Computed values

1. VNb2Rh3 (space group P4/mmm): SevenNet-l3i5 (machine-learned potential) bulk elastic modulus 229 GPa
2. VGa3InSb5 (space group R3m, no. 160): PET-OMat-S (machine-learned potential) bulk elastic modulus 43 GPa